{"formula": "rhombohedral Sb2Te3", "sg": "R-3m", "case": "+1.6% uniaxial strain along [1-100]", "xc": "HSE06+D3(BJ)", "total energy per atom referenced to zero strain [meV atom⁻¹]": 1.932, "uniaxial stress (+ tensile, − compressive) [GPa]": 1.140}
{"formula": "Li3Sc3Ag3Al2Ga", "sg": "Imm2", "xc": "HSE06", "remark": "doubtful: the gap is so narrow that the bands may be crossed or inverted", "calculated band gap [eV]": 0.09}